First-principles data

Calculations on intermetallic YMg2Rh4Sn in R-3m with r2SCAN yield a worst-axis resistivity scaling figure of merit ρ0 × λ of 24.9 ×10⁻¹⁶ Ω m². With r2SCAN, we obtain for CaMgAuGa in C2/m a worst-axis resistivity scaling figure of merit ρ0 × λ of 21.8 ×10⁻¹⁶ Ω m².